{"compound": "copper", "space_group": "Fm3̄m, #225", "system": "ordered alloy with Ga substituting for 1 of 16 Cu atoms, neutral Cu15Ga cell of symmetry Im-3m, in tension along [110], other stresses relaxed", "method": "r2SCAN meta-GGA", "relative change in volume ΔV/V0 under 8.1% tensile strain [%]": 1.4, "relative change in volume ΔV/V0 under 8.8% tensile strain [%]": 1.4, "relative change in volume ΔV/V0 under 10% tensile strain [%]": 1.3}
{"compound": "activated complex in the gas-phase protolytic reaction between WO₂(NH₂)Cl and NH₃ that yields WO₂(NH₂)₂ and HCl", "system": "singlet path", "method": "ωB97X-D3(BJ)", "breaking tungsten–chlorine bond distance [Å]": 3.12, "Mayer bond order of the breaking W–Cl bond": 0.23, "breaking hydrogen–nitrogen bond distance [Å]": 1.44, "Mayer bond order of the breaking H–N bond": 0.28, "forming W–N bond length [Å]": 2.05, "MBO of the forming W–N bond": 0.83}
{"compound": "bare Co(0001) slab", "system": "O atom (in Cl3OW; bonded to W, and to Co of the surface) of reacted WOCl4 (split into Cl3OW (on Co) and Cl (on Co)), coverage 1.19 per nm²", "method": "r2SCAN+rVV10", "remark": "other products may be lower", "O-W bond distance [Å]": 1.75, "O–Co(surf) bond length [Å]": 2.05, "vertical distance above the highest heavy atom of the adsorbate-free surface [Å]": 2.1}
{"compound": "one Sr atom on a free-standing 1H-MoSe₂ sheet with an isolated Mo vacancy", "method": "rev-vdW-DF2 on r2SCAN+rVV10 geometries", "remark": "the same calculation in r2SCAN+rVV10 missed its lab check", "E_ads at the most favorable site, referenced to the isolated atom, positive for binding [eV]": 4.45, "saddle-point energy for permeation relative to the free atom [eV]": -2.82, "most favourable site energy, adatom on the perfect sheet taken as zero [eV]": -3.45, "energy difference between the penetration transition state and an adatom on the pristine sheet, positive if the transition state is higher [eV]": -1.82}
{"compound": "Ta5N6", "space_group": "P63/mcm", "system": "interstitial Na", "method": "optB86b-vdW on r2SCAN geometries", "remark": "not checked against measurements", "dissolution energy of Na, referenced to bulk Na [eV]": 0.37}
{"compound": "Si vacancy close to the SiO₂/strained Si₀.₇₅Ge₀.₂₅(110) interface (in-plane lattice constant of Si)", "system": "8.7 Å into the Si0.75Ge0.25 from interface 1, at a site bonded to 4 Si", "method": "HSE06 hybrid DFT", "remark": "one site in one model; this method missed its lab check", "isotropic Si-29 hyperfine coupling constant of the atom with the largest spin density, charge state +1 [MHz]": -278.0}
{"compound": "Ru(acac) adsorbed on Al-terminated RuAl(100) precovered with 7.4 Al per nm²", "system": "1.61 nm² cell, acac: acetylacetonate", "method": "rev-vdW-DF2", "remark": "this method missed its lab check on clean surfaces; the surface itself rearranges", "E_f (vs. Ru(s), CH₄(g), H₂O(g), H₂(g)) [eV]": 3.14}
{"compound": "NH₂NH adsorbate on Rh(211) predosed with 1.7 hfac per square nanometre", "system": "1.78 nm² cell, hfac: hexafluoroacetylacetonate", "method": "rev-vdW-DF2", "remark": "this method missed its lab check on clean surfaces; the layer rearranges into a higher form than its reference, and a lower one may exist; the layer has a lower arrangement that the search missed; the search may have missed a lower arrangement of the layer; the clean surface's cell may differ in width", "adsorption energy relative to that on the clean surface (positive = destabilized) [eV]": -0.12}
{"compound": "V_O+2H complex in a-GaZnO (Ga:Zn = 1:5)", "system": "mean over sites", "method": "r2SCAN + transition-state theory", "remark": "a learned potential made the glass; not checked against measurements", "log₁₀ Γ (Γ in s⁻¹), minimum-barrier H hop between metal sites, charge 0, T = 100 °C": 3.3, "log₁₀ Γ (Γ in s⁻¹), minimum-barrier H hop between metal sites, charge 0, T = 250 °C": 6.2, "log₁₀ Γ (Γ in s⁻¹), minimum-barrier H hop between metal sites, charge 0, T = 400 °C": 7.8}
{"compound": "alpha-quartz silicon(IV) oxide", "system": "As-on-Si substitution complexed with a Zr-on-Si substitution, charge 0, spin 1/2, about C1 symmetry, nucleus: O with 1 Si at 1.63 Å and 1 As at 1.75 Å, 1.75 Å from the atom with the most spin", "method": "r2SCAN on HSE06 geometries", "remark": "this charge is never the stable one", "¹⁷O quadrupole coupling constant [MHz]": -7.18, "spin density integrated over the atom's Voronoi cell [electrons]": 0.054}
{"compound": "indium gallium oxide (amorphous, 1 In per 5 Ga)", "system": "Ga atom (with a share of the trapped electrons; neighbours O at 1.85, 1.89 and 1.95 Å; nearest metal In at 2.53 Å; 4.82 Å from the defect) at interstitial H (charge -1; as a hydroxyl; nearest metals Ga at 2.2 Å, Ga at 2.4 Å, In at 2.7 Å, In at 3.0 Å and Ga at 3.2 Å)", "method": "HSE06 ΔSCF on r2SCAN geometries", "remark": "not checked against measurements; a learned potential made the glass; metals trap two of the electrons, and in HSE06 such forms are almost never as stable as charge +1; includes a lasting rearrangement of the glass; without the cell's charged background, about 0.2 eV higher per unit of positive charge", "gallium 2p core-level binding energy minus its mean value in the film without defects [eV]": -0.35}
{"compound": "O₃* → O₂* + O* on Ir(100)", "method": "rev-vdW-DF2", "remark": "this method missed its lab check; it probably has a faster way to split; no saddle, as the path falls straight to the products; a reactant or product has no intact minimum", "top of the proposed energy profile, with the gas-phase reactant as the zero of energy [eV]": -3.01}
{"compound": "α-germanium", "system": "substitutional Co dopant, at the measured lattice, charge -1, spin 1, about C3v symmetry, nucleus: Ge with 4 Ge at 2.45 to 2.46 Å, 6.14 Å from the atom with the most spin, mean of 3 alike", "method": "HSE06 hybrid DFT", "remark": "sensitive to the k-mesh; the isotropic part lacks core polarization", "principal HFCC A(⁷³Ge), smallest in magnitude [MHz]": -2.47, "principal HFCC A(⁷³Ge), intermediate in magnitude [MHz]": -2.97, "principal component of A(⁷³Ge) with the largest absolute value [MHz]": -3.16}
{"compound": "phosphorus diffusion along the coincidence-site-lattice interface between rhodium (111) and titanium-terminated TiN(111)", "system": "matched at 16:13 surface cells, rotated by 13.9°, TiN strained by -0.4% and -0.4%", "method": "RPBE", "remark": "the same calculation in r2SCAN missed its lab check; an idealized interface; may depend on the cell's width", "energy difference between the substitutional P–vacancy pair on Rh sites and the most stable state of P there [eV]": 1.07}
{"compound": "rhombohedral YOF", "space_group": "R-3m", "system": "Se on O's site", "method": "DD-RSH-CAM", "remark": "a further charge may be stable; the carriers may be the host's own; a charge may not be stable", "lowest stable charge state q [e]": -4}
{"compound": "cyclo[CH2CH2CH2CH2CH2] adsorbed on Si-terminated HfSi(210) (axes b < c < a)", "method": "optB88-vdW//rev-vdW-DF2", "remark": "the same calculation in rev-vdW-DF2 missed its lab check on binding energies", "harmonic-oscillator adsorption free energy at 10 Pa, 200 °C [eV]": 0.58, "harmonic-oscillator adsorption free energy at 10 Pa, 300 °C [eV]": 0.82, "harmonic-oscillator adsorption free energy at 10 Pa, 400 °C [eV]": 1.06}
{"compound": "molybdenum", "space_group": "Im3̄m, #229", "system": "Au solute atom at the (110) surface, unreconstructed, with the step along [1-11], on the vicinal (5 4 -1) surface with terraces 11.5 Å wide, one Au per 8.1 Å of step", "method": "r2SCAN+rVV10 on rescaled PBEsol geometries", "remark": "this method missed its lab check", "energy gain on moving from the preferred terrace site to the preferred step site (positive if more stable at the step) [eV]": 0.31, "ΔE_step per unit step length (Au, terrace → step) [meV/Å]": -38, "log₁₀(θ_step/θ_terrace) for the most favorable step and terrace sites in the dilute Boltzmann limit at 25 °C": 5.3, "log₁₀(θ_step/θ_terrace) for the most favorable step and terrace sites in the dilute Boltzmann limit at 200 °C": 3.3, "log₁₀(θ_step/θ_terrace) for the most favorable step and terrace sites in the dilute Boltzmann limit at 400 °C": 2.4}
{"compound": "β-Si₃N₄(0001) termination carrying 6.0 NH₂ + 6.0 NH per nm²", "system": "surface N atom (bonded to 2 H and Si, and to Ti of the adsorbate; donating an H bond to Cl, donating an H bond to N; level with the adsorbate-free surface's top heavy atom) beside the adsorbed product of the step Hf-N-H* + TiCl4 → Hf-N-TiCl3* + HCl (earlier: HfCl4 binds at N-H and loses Cl as HCl, then NH3 replaces the grafted group's Cl with NH2, releasing HCl (three times)), coverage 0.67 per nm²", "method": "HSE06 ΔSCF on r2SCAN+rVV10 geometries", "remark": "its lab check passed, but had no case like this; the product may have lower forms", "EB(N 1s) (adsorbate-free surface E_vac = 0, calibrated to one experimental line) [eV]": 401.73, "nitrogen 1s core-electron binding energy shift (ΔCEBE) from the same level in the substrate [eV]": 1.30}
{"compound": "the gas-phase protolysis NiH(tmeda)Cl + H2 → NiH2(tmeda) + HCl", "system": "tmeda: tetramethylethylenediamine", "method": "PBE0-D3(BJ)//ωB97X-D3(BJ)", "remark": "the same calculation in ωB97M-V missed its lab check on transition metals' reaction enthalpies; a ground state's spin is unsure", "H(products) − H(reactants) at 298 K [kJ/mol]": 139.3}
{"compound": "scandium trialuminide", "space_group": "Pm3̄m, #221", "system": "L12 structure, under a constant hydrostatic pressure of 4 GPa, in shear on (111) along [11-2], other stresses relaxed, stress and strain counted from the hydrostatic state", "method": "r2SCAN meta-GGA", "lowest phonon frequency on a small supercell's q-grid at shear strain γ = 17.5% (zone-center acoustic modes omitted, negative for an unstable mode) [THz]": 1.52}
{"compound": "MgO", "space_group": "Fm-3m", "system": "B on Mg's site next to Ti on Mg's site, charge -1, spin 1, about Cs symmetry, nucleus: Ti with 6 O at 2.08 to 2.28 Å and 1 B at 2.17 Å, part of the defect and with the most spin", "method": "HSE06 hybrid DFT", "spin density integrated over the atom's Voronoi cell [electrons]": 1.298, "s-orbital spin population in the atom's PAW sphere [electrons]": 0.008, "p contribution to the site's PAW-sphere spin magnetisation [electrons]": 0.010, "integrated d spin density inside the atomic PAW sphere [electrons]": 1.250}
{"compound": "gas-phase reaction Cr(iPr-amd)3 + H2O → Cr(OH)(iPr-amd)2 + HiPr-amd", "system": "iPr-amd: N,N'-diisopropylacetamidinato", "method": "ωB97M-V//PBE0-D3(BJ)", "remark": "not checked against measurements", "free energy change ΔG for the reaction at 500 K, 1 bar [kJ/mol]": 25, "free energy change ΔG for the reaction at 700 K, 1 bar [kJ/mol]": 7}
{"compound": "zinc-blende gallium monophosphide", "system": "S-on-P substitution complexed with a S-on-P substitution, charge +1, spin 1/2, about C2v symmetry, nucleus: P with 4 Ga at 2.36 Å, 5.97 Å from the atom with the most spin, mean of 4 alike", "method": "r2SCAN on HSE06 geometries", "remark": "this charge is never the stable one; the isotropic part lacks core polarization", "isotropic ³¹P hyperfine coupling constant [MHz]": 41.1, "anisotropic part of the ³¹P hyperfine tensor, (A∥ − a_iso)/2 [MHz]": 2.26}
{"compound": "adsorbate-free GaN(101̄0)", "system": "band of the antisymmetric Ga-N stretch of N bonded to three Ga and Mo (the 3rd highest in wavenumber of 3 such; one mode per cell) at the reacting site after the step MoO2Cl2 → MoO2Cl* + Cl*, 1.0 nm² cell", "method": "rev-vdW-DF2", "remark": "the product may have lower forms", "mean length of the bonds involved in the stretch [Å]": 2.030}
{"compound": "clean AlN(0001̄)-(2×2) surface with Al adatoms", "system": "reaction HCl(g) → Cl* + H* (dissociative adsorption; Cl goes to the Al adatom and H to the N rest atom) at an adatom and the nearest rest atom (bare Al and bare N), 1.00 nm² cell", "method": "ωB97M-V//r2SCAN+rVV10", "remark": "not checked against measurements", "overall reaction energy, from the separated reactants to the product [eV]": -4.34}
{"compound": "adsorbate-free GaAs(110)", "system": "reaction Ga(C2H5)3(g) → Ga(C2H5)2* + C2H5* (dissociative adsorption; Ga(C2H5)2 goes to the As atom and C2H5 to the Ga atom) at two top atoms that face each other across a trough (bare Ga and bare As), 1.35 nm² cell", "method": "RPBE//r2SCAN+rVV10", "remark": "not checked against measurements", "energy of adsorption before reaction, with negative values for bound states [eV]": 0.35, "overall reaction energy, from the separated reactants to the product [eV]": 0.19}
{"compound": "vapor-phase conversion of SiBr₄ and Ga(CH₃)₃ into SiBr₃CH₃ and Ga(CH₃)₂Br by exchange of ligands", "method": "PBE0-D3(BJ)//ωB97X-D3(BJ)", "remark": "not checked against measurements", "H(products) − H(reactants) at 298 K [kJ/mol]": -99.7}
{"compound": "monolayer WSe₂ capped with amorphous HfO₂", "system": "Hf atom (bonded to 6 O at 1.97 to 2.25 Å and 1 F at 2.13 Å; bonded to the added F; 2.3 Å into the amorphous HfO2 from the interface) at an O dangling bond (backed by two Hf) with F in place of the O (charge 0; 1.4 Å into the amorphous HfO2 from the interface) in a stack", "method": "r2SCAN ΔSCF on HSE06+D3(BJ) geometries", "remark": "atoms' shifts narrowly missed their lab check; one small model of the interface; the frozen core made Hf's shifts 21% too large in test molecules", "ΔBE(Hf 4f) vs. the interior mean of defect-free amorphous HfO₂ [eV]": 0.21}
{"compound": "Si(111) with CH₃ chemisorbed on all top-layer Si atoms, one per atom", "system": "F atom (bonded to Si of the surface) of reacted F2 (split into CH3F (with CH3 from the slab, with no bond to the surface) and F (on Si)), coverage 0.87 per nm²", "method": "HSE06 ΔSCF on r2SCAN+rVV10 geometries", "remark": "other products may be lower", "EB(F 1s) (adsorbate-free surface E_vac = 0, calibrated to one experimental line) [eV]": 689.38}
{"compound": "Y_Hf in a stack of (010)-oriented m-HfO₂ between (001)-oriented TiN electrodes with an O excess of 3.7 nm⁻²", "system": "2.8 Å from the electrode's outer plane at interface 1, at a site bonded to 6 O, 9.4×10¹³ per cm²", "method": "HSE06 hybrid DFT", "remark": "one site in one model", "electrons donated by the defect to the electrode (Bader)": -0.29, "Bader effective charge of the Y atom (negative = electrons gained) [e]": 2.27}
{"compound": "bare InP (110) substrate", "system": "Cl atom (bonded to In of the surface) of reacted SiCl4 (split into Cl3Si (on P) and Cl (on In)), coverage 0.68 per nm²", "method": "HSE06 ΔSCF on r2SCAN+rVV10 geometries", "remark": "its lab check passed, but had no case like this; other products may be lower", "EB(Cl 2p3/2) (adsorbate-free surface E_vac = 0, calibrated to one experimental line) [eV]": 202.50}
{"compound": "the reaction CH3CH2I* → CH3CHI* + H* on Ru(0001) precovered with 1.9 chd per nm²", "system": "1.59 nm² cell, chd: 1,3-cyclohexadiene", "method": "RPBE//rev-vdW-DF2", "remark": "an adsorbed state may be short-lived; only an estimate, as no saddle converged; further bonds break past the saddle; the top lies below the separated reactants or products", "reverse activation energy relative to the separately adsorbed products [eV]": -0.89}